DFT results

We ran PBE+U on Pb2HfTiO6 (P4mm) and found that its mean electron mass is 0.32 electron masses.
We ran GFN1-xTB (tight binding) on W3MoSSe7 (P3m1) and found that its mean electron mass is 0.69 electron masses.
We ran PBE+D3(BJ) on Al4S3Se3 (P2/m) (remark: doubtful) and found that its mean electron mass is 0.29 electron masses.
We ran r²SCAN on KYS2 (R-3m) (+1.5% uniaxial strain along [11-20]) (remark: doubtful) and found that its mean electron mass is 0.58 electron masses.
When GaS (R-3m) (-2.4% biaxial strain in the (0001) plane) is calculated with LDA, the mean electron mass is 0.48 electron masses.
We ran GGA-PBEsol on YSc2Al2N5 (R-3m) and found that its mean electron mass is 0.30 electron masses.
We ran GFN1-xTB (tight binding) on B5NP4 (Cm) (-1% uniaxial strain along [010]) and found that its mean electron mass is 0.78 electron masses.
We ran r²SCAN on Pb3SnTi2O9 (P4/mmm) and found that its mean electron mass is 0.75 electron masses.